Computed values

r2SCAN predicts that the Tiᵢ defect in wurtzite GaN (P6₃mc) (charge +4, atom: Ga with 4 N at 1.83 to 2.25 Å, 1 Ti at 2.58 Å and 1 Ga at 2.64 Å, 2.6 Å from the defect) has a ground-state partial charge on gallium from Bader analysis of 1.56 e and a defect-induced change in the Bader charge on gallium of -0.05 e.